Simulation summary

| Crystal | Symmetry | Theory | Result |
|---|---|---|---|
| Y2Ni3Si5 | Ibam | r2SCAN | reflectance (λ = 450 nm) 48 %; reflectance (λ = 550 nm) 48 %; reflectance (λ = 633 nm) 49 %; reflectance (λ = 650 nm) 49 % |
| RhPdGe | Pnma | r2SCAN | Ge-site V_zz -6.06 ×10²¹ V/m²; EFG asymmetry parameter η at the Ge site 0.78; Ge quadrupolar coupling magnitude 28.7 MHz; maximum germanium nuclear quadrupole resonance (NQR) frequency 4.55 MHz |
| Ti4N | Pm-3m | r2SCAN | C11 263 GPa; C12 115 GPa; C44 100 GPa |
| MnTiS4 | P2/m | HSE06 | calculated minimum direct band gap 0.79 eV |
| K2CrNp2S6 | C2/m | r²SCAN+rVV10 | absolute local spin moment on Cr including SOC 2.89 μ_B; net spin moment with SOC 9.74 μB per formula unit |
| Yb7Co4InGe12 | P4/m | r2SCAN | unscreened intraband plasma energy 2.23 eV; minimum unscreened plasma energy over polarizations 1.47 eV; energy of the lowest-lying plasmon 15.95 eV; solar absorptance at zero transmittance 48 %; daylight transmittance of a 10 nm film 27 %; spectral width of the indefinite-permittivity range 0.00 eV |
| Fe2Rh3Zn | P4/mmm | r2SCAN | μ_0M 1.34 T; electron spin polarisation at ε_F -28 % |
| SrNb3S6 | P6_3/mcm | r2SCAN | mean atomic volume 22.3 A^3/atom |